DFT results

formula & space group & system & method & result \\
\hline
CdHg2SeTe2 & Cmc21 & (010) surface, 3.9 Å film & r²SCAN & avg. NN distance rNN 2.662 Å; distance between the top and bottom atomic planes of the slab 2.198 Å; shortest interatomic distance d_min 2.588 Å \\
Hf4SnC2Se & P-6m2, #187 & (11-20) face, 8.4-Å-thick slab & r²SCAN & avg. NN distance rNN 2.367 Å; distance between the top and bottom atomic planes of the slab 7.589 Å; shortest interatomic distance d_min 2.165 Å \\
NiWO4 & P21/c & (001) surface, 7.5 Å film & r²SCAN & avg. NN distance rNN 1.860 Å; distance between the top and bottom atomic planes of the slab 6.691 Å; shortest interatomic distance d_min 1.778 Å \\
FePtNi2 & I4/mmm, #139 & (100) face, 7.3-Å-thick slab & GGA-PBEsol & avg. NN distance rNN 2.479 Å; distance between the top and bottom atomic planes of the slab 5.473 Å; shortest interatomic distance d_min 2.440 Å \\
NbPtGe & P21/m & (010) surface, 7.8 Å film & r²SCAN & avg. NN distance rNN 2.535 Å; distance between the top and bottom atomic planes of the slab 6.524 Å; shortest interatomic distance d_min 2.440 Å \\
delafossite CuAlO2 & R-3m & (11-20) surface, 10.0 Å film & HSE & avg. NN distance rNN 1.835 Å; distance between the top and bottom atomic planes of the slab 8.711 Å; shortest interatomic distance d_min 1.756 Å \\
CaMnF6 & C2/m, #12 & (010) face, 11.4-Å-thick slab & HSE & avg. NN distance rNN 1.846 Å; distance between the top and bottom atomic planes of the slab 11.35 Å; shortest interatomic distance d_min 1.724 Å \\
Pd2Cu & I4/mmm, #139 & (110) face, 9.6-Å-thick slab & r²SCAN & avg. NN distance rNN 2.584 Å; distance between the top and bottom atomic planes of the slab 7.711 Å; shortest interatomic distance d_min 2.556 Å \\
Zr2PtSi2 & P4/mbm, #127 & (100) face, 6.3-Å-thick slab & r²SCAN & avg. NN distance rNN 2.563 Å; distance between the top and bottom atomic planes of the slab 5.255 Å; shortest interatomic distance d_min 2.408 Å \\
Sc4InSnC2 & P-6m2, #187 & (11-20) face, 5.0-Å-thick slab & r²SCAN & avg. NN distance rNN 2.378 Å; distance between the top and bottom atomic planes of the slab 3.141 Å; shortest interatomic distance d_min 2.117 Å \\
RhNi3 & Pm-3m, #221 & (111) face, 4.1-Å-thick slab & GGA-PBEsol & avg. NN distance rNN 2.456 Å; distance between the top and bottom atomic planes of the slab 2.026 Å; shortest interatomic distance d_min 2.448 Å \\
RuNi4Al5 & P4/mmm, #123 & (110) face, 4.1-Å-thick slab & r²SCAN & avg. NN distance rNN 2.451 Å; distance between the top and bottom atomic planes of the slab 2.288 Å; shortest interatomic distance d_min 2.428 Å \\
Ti3MoCo2 & - & slab cut parallel to the (101) plane, film thickness ~9 Å, {310}-oriented with respect to the parent cubic axes, Ru in place of the outermost Co & GGA-PBEsol & avg. NN distance rNN 2.484 Å; thickness t measured between outermost atomic centres 7.303 Å; distance from a substituted site to the nearest host atom in the film 2.392 Å \\
CaY2Ag6 & P6/mmm & (10-10) surface, 7.0 Å film & r²SCAN & avg. NN distance rNN 2.876 Å; distance between the top and bottom atomic planes of the slab 4.971 Å; shortest interatomic distance d_min 2.776 Å \\
VMo4Ir5 & P4/mmm, #123 & (110) face, 3.9-Å-thick slab & r²SCAN & avg. NN distance rNN 2.506 Å; distance between the top and bottom atomic planes of the slab 2.336 Å; shortest interatomic distance d_min 2.448 Å \\
Y2PtAl & P4/mmm, #123 & (110) face, 10.0-Å-thick slab & r²SCAN & avg. NN distance rNN 2.940 Å; distance between the top and bottom atomic planes of the slab 7.671 Å; shortest interatomic distance d_min 2.818 Å \\